First-principles data

Q: What does DFT (r2SCAN) give for an O atom (bonded to 2 In, 1 Ga and 1 Zn; 2.84 Å from the defect) at an O vacancy (charge 0; the missing O was bonded to 2 In and 1 Ga; nearest metals Ga at 1.2 Å, In at 1.8 Å, In at 2.6 Å, Ga at 3.3 Å and Zn at 3.6 Å) in amorphous InGaZnO4 of low density (5.53 g/cm³) (remark: such values missed their lab check; a learned potential made the glass)?
A: The C_Q (e²qQ/h) of ¹⁷O is 3.54 MHz and the EFG asymmetry parameter η is 0.26.